r²SCAN gives AuGe in Cmcm a spin polarization of the current (negative for minority spin) of 0.00 %, a smallest principal value of the plasma frequency tensor of 5.73 eV, a largest principal value of the plasma frequency tensor of 7.11 eV, a resistivity scaling figure of merit ρ0 × λ of 12.1 10⁻¹⁶ Ω m², a ρλ along the best axis of 9.8 10⁻¹⁶ Ω m² and a highest ρλ among the transport axes of 15.2 10⁻¹⁶ Ω m².